{"compound": "GeSi₃C₃Sn", "space_group": "P3m1", "system": "+1.6% strain applied along the [112̄0] axis", "method": "GFN1-xTB (tight binding)", "mean density of states in a window of roughly ±0.2 eV centred on E_F [states/eV per atom]": 0.045, "strain energy [meV per atom]": 2.211, "σ (uniaxial, tension positive) [GPa]": 3.208}
{"compound": "manganese monosulfide (MnS)", "space_group": "P4/nmm", "system": "at a pressure of 2 GPa", "experiment": "MnS (α, Fm-3m) at ambient pressure: ordered moment = 5 μB (for Mn, 4.2 K)", "method": "DFT (LDA)", "mean density of states in a window of roughly ±0.2 eV centred on E_F [states/eV per atom]": 0.829, "average Fermi velocity [10⁵ m/s]": 2.533, "spin polarisation of the electronic states near the Fermi level [%]": -23.51, "max. atomic spin moment m_s [Bohr magnetons]": 1.108}